Simulation summary

V_O near the amorphous-Al2O3/SnO(001) interface, 2.7 Å into the SnO from interface 1, total charge 0, reaction: the O vacancy + H2 → 2 H on its cations by r²SCAN+rVV10 (remark: one path at one site in one model; only H's modes are counted; not checked against measurements) → zero-point energy contribution to the forward reaction barrier for hydrogen (¹H) -0.076 eV, ZPE correction to the forward barrier (D) -0.054 eV, zero-point vibrational energy correction to the reverse activation barrier, ordinary hydrogen (¹H) -0.047 eV, ZPE correction to the reverse activation energy (D) -0.033 eV, ZPE correction to ΔE_rxn with ordinary hydrogen (protium) -0.029 eV, change in reaction energy due to zero-point energy, deuterated -0.021 eV
a Si dangling bond (backed by three Si) near the interface of Al2O3 on Si(001), 0.5 Å into the Si from interface 2, the lower (001) face of Si against Al2O3, total charge 0, reaction: Si-H + HF → Si-F + H2 by r²SCAN (remark: one path at one site in one model; only H's modes are counted; not checked against measurements) → zero-point energy contribution to the forward reaction barrier for hydrogen (¹H) -0.098 eV, ZPE correction to the forward barrier (D) -0.069 eV, zero-point vibrational energy correction to the reverse activation barrier, ordinary hydrogen (¹H) -0.022 eV, ZPE correction to the reverse activation energy (D) -0.015 eV, ZPE correction to ΔE_rxn with ordinary hydrogen (protium) -0.076 eV, change in reaction energy due to zero-point energy, deuterated -0.054 eV
ordinary Si–O bond near the interface between the SiO2 film and Si0.75Ge0.25(001) strained to match Si, 0.6 Å into the Si0.75Ge0.25 from interface 1, total charge 0, reaction: Si-O + HF → Si-F + H-O by r²SCAN (remark: one path at one site in one model; only H's modes are counted, with one too many at the saddle; not checked against measurements) → zero-point energy contribution to the forward reaction barrier for hydrogen (¹H) -0.040 eV, ZPE correction to the forward barrier (D) -0.028 eV, zero-point vibrational energy correction to the reverse activation barrier, ordinary hydrogen (¹H) -0.052 eV, ZPE correction to the reverse activation energy (D) -0.037 eV, ZPE correction to ΔE_rxn with ordinary hydrogen (protium) 0.012 eV, change in reaction energy due to zero-point energy, deuterated 0.009 eV
Si dangling bond with three Si back-bonds in the near-interface region of Si(001) covered by HfO2, 0.6 Å into the Si from interface 1, the upper (001) face of Si against HfO2, total charge -1, reaction: Si-H → H in one of that atom's back bonds by r²SCAN (remark: one path at one site in one model; a carrier stays in the bands, so the reacting atoms have another charge; only H's modes are counted; the same calculation in HSE06 missed its lab check) → zero-point energy contribution to the forward reaction barrier for hydrogen (¹H) -0.053 eV, ZPE correction to the forward barrier (D) -0.037 eV, zero-point vibrational energy correction to the reverse activation barrier, ordinary hydrogen (¹H) -0.016 eV, ZPE correction to the reverse activation energy (D) -0.011 eV, ZPE correction to ΔE_rxn with ordinary hydrogen (protium) -0.037 eV, change in reaction energy due to zero-point energy, deuterated -0.026 eV
SiO2/Si(001), Si dangling bond (backed by three Si, a model of the Pb1 centre) near the interface, 0.6 Å into the Si from interface 2, total charge 0, reaction: Si-H + H2S → Si-SH + H2 by r²SCAN (remark: one path at one site in one model; the reactants have a lower arrangement; only H's modes are counted; not checked against measurements) → zero-point energy contribution to the forward reaction barrier for hydrogen (¹H) -0.113 eV, ZPE correction to the forward barrier (D) -0.080 eV, zero-point vibrational energy correction to the reverse activation barrier, ordinary hydrogen (¹H) -0.042 eV, ZPE correction to the reverse activation energy (D) -0.030 eV, ZPE correction to ΔE_rxn with ordinary hydrogen (protium) -0.071 eV, change in reaction energy due to zero-point energy, deuterated -0.050 eV
O vacancy near the interface of amorphous SiO2 on rutile SnO2(101), 1.9 Å into the rutile SnO2 from interface 1, total charge +1, reaction: H in the O vacancy → the vacancy + H on a nearby anion by r²SCAN (remark: one path at one site in one model; a route with other bond changes is lower; only H's modes are counted; not checked against measurements) → zero-point energy contribution to the forward reaction barrier for hydrogen (¹H) -0.048 eV, ZPE correction to the forward barrier (D) -0.034 eV, zero-point vibrational energy correction to the reverse activation barrier, ordinary hydrogen (¹H) -0.189 eV, ZPE correction to the reverse activation energy (D) -0.133 eV, ZPE correction to ΔE_rxn with ordinary hydrogen (protium) 0.140 eV, change in reaction energy due to zero-point energy, deuterated 0.099 eV